crystal; symmetry; theory; result
Ni2La2GeSi; P4mm, tetragonal; DFT (r2SCAN); "nearest neighbours (Ni–Si) 2.38 Å; nearest neighbours (Ni–Ge) 2.46 Å; nearest neighbours (La–Ni) 2.96 Å"
InAgBa; Pnma, orthorhombic; DFT (r2SCAN); "nearest neighbours (Ag–In) 2.90 Å; nearest neighbours (Ba–Ag) 3.34 Å"
CaInPuBr6; P-31c; r²SCAN+rVV10; "nearest neighbours (Ca–Br) 2.88 Å; nearest neighbours (Pu–Br) 2.88 Å; nearest neighbours (In–Br) 3.24 Å"
KPt5Ge2; Immm; DFT (r2SCAN); "nearest neighbours (Pt–Ge) 2.44 Å; nearest neighbours (K–Ge) 3.18 Å"
CoHfTe2; Cmce; r²SCAN+rVV10; "nearest neighbours (Co–Te) 2.53 Å; nearest neighbours (Co–Hf) 2.66 Å"
In3Sc2ErSe6; C2/m, monoclinic; r²SCAN+rVV10; "nearest neighbours (Sc–Se) 2.72 Å; nearest neighbours (Er–Se) 2.80 Å; nearest neighbours (In–Se) 3.18 Å"
CoNi3Te8; C2/m, monoclinic; r²SCAN+rVV10; "nearest neighbours (Co–Te) 2.54 Å; nearest neighbours (Ni–Te) 2.56 Å"
ScZr2Ru4Al; R-3m; DFT (r2SCAN); "nearest neighbours (Zr–Ru) 2.64 Å; nearest neighbours (Ru–Al) 2.69 Å; nearest neighbours (Sc–Ru) 2.75 Å"
RhBaGe; P21/c, monoclinic; DFT (r2SCAN); "nearest neighbours (Rh–Ge) 2.36 Å; nearest neighbours (Ba–Rh) 3.13 Å"
KTi2V3O12; R-3c; DFT (r2SCAN); "nearest neighbours (V–O) 1.70 Å; nearest neighbours (Ti–O) 1.94 Å; nearest neighbours (K–O) 2.76 Å"
SrLaCuTe2Se; Cmcm; r²SCAN+rVV10; "nearest neighbours (Cu–Se) 2.60 Å; nearest neighbours (Cu–Te) 2.63 Å; nearest neighbours (La–Se) 2.98 Å; nearest neighbours (Sr–Se) 3.16 Å"
Cr4LaN4; I4/m, tetragonal; DFT (r2SCAN); "nearest neighbours (Cr–N) 1.98 Å; nearest neighbours (La–N) 2.61 Å"